Calculated properties

Formula & Space group & Case & Method & Remark & Work function [eV] \\
\hline
Hf$_4$N$_5$Nb (001) & I4/m & 9.0 Å film & HSE06 & - & 2.09 \\
Ca$_3$GaIn & - & (001) film, about 8 Å thick ({110} on the underlying tetragonal axes) & HISS & - & 3.27 \\
ErGeTi & - & (001) film, about 8 Å thick, with La for the outermost Er & HISS & doubtful & 2.48 \\
Au$_3$CuHf$_2$ & - & (110) film, about 7 Å thick, with Pd for the outermost Au & WC & - & 3.98 \\
Ag$_7$Au$_2$Ga$_2$ (110) & C2/m & 4.6 Å film & HSE06 & doubtful & 4.25 \\
Ca$_2$MgNi$_2$ (100) & Immm & 12.4 Å film & vdW-DF-cx & - & 3.22 \\
AgAl$_2$Ni (110) & P4/mmm & 12.3 Å film & LDA & - & 4.77 \\
B27-titanium monoboride (110) & - & 5.4 Å film & r²SCAN & - & 3.83 \\